DFT results

A neutral Zr monovacancy (VZr) (3-fold site) in Zr4GaN3 in P63/mmc, hexagonal (cell size N_atoms = 48) was studied in optB88-vdW, where its DOS within ~0.4 eV of E_F equals 0.321 states/eV per atom.
Within optB88-vdW, Pb4SnSe2Te3 in Imm2, orthorhombic (remark: doubtful: it includes the strain energy of another functional's geometry) is found to have a formation energy per atom of -0.47 eV atom⁻¹.
Within PBE0@PBE, an ordered PbS0.5Se0.5(1 0 0) slab in Pmn21, orthorhombic (8.6 Å thick film) is found to have a CBM depth below vacuum of 2.94 eV.
Within DFT-r2SCAN, an As atom occupying a Se lattice site (AsSe) (site 7 of 8) in TaMo3Se8 in Pm, monoclinic (6.25% As substitution) (remark: doubtful: the average over energy may be far from the value at the Fermi level itself, and can even change the other way) is found to have a DOS within ~0.4 eV of E_F of 0.340 states/eV per atom.
An Ir atom occupying an Ag lattice site (IrAg) in chalcopyrite silver aluminium telluride (1 in every 10 substituted) was studied in DFT-HSE06 (remark: doubtful: it includes the strain energy of another functional's geometry), where its energy of substitution equals 2.34 eV.
Within DFT-HSE06, a slab model of the (110) surface of CuAu5Sn4 (~12 Å thick, outermost Sn replaced by Si) is found to have a calculated band gap of 0.00 eV.
An Ag atom occupying a Mo lattice site (AgMo) in cubic BaMoO3 (1 in every 8 substituted) was studied in DFT-PBEsol (remark: doubtful), where its energy of substitution equals 4.54 eV.
an YTaGe(1 0 0) slab in P4/nmm, tetragonal (8.0 Å thick film) was studied in DFT-r2SCAN, where its DOS within ~0.2 eV of E_F equals 0.702 states/eV per atom.
Within DFT-PBEsol, LaCr2P2 in I4/mmm, tetragonal is found to have an average volume per atom of 16.4 Å³ per atom.
Within PET-OMAD-S (machine-learned potential), a VIr2Zn(1 1 0) slab in P4/mmm, tetragonal (3.9 Å thick film) is found to have a specific surface energy of 2.68 J m⁻².
Within DFT-PBEsol, Mn2FePdNi2 in P4mm, tetragonal is found to have a DOS within ~0.4 eV of E_F of 0.857 states/eV per atom, a spin polarisation of the electronic states near the Fermi level of -37.41 % and a maximum site-projected spin moment of 3.552 μ_B.
Within PET-OMat-S (machine-learned potential), the (0 1 0) face of scandium vanadate (ScVO4) in P2/c, monoclinic (5.2 Å thick film) is found to have a specific surface energy of 0.23 J m⁻².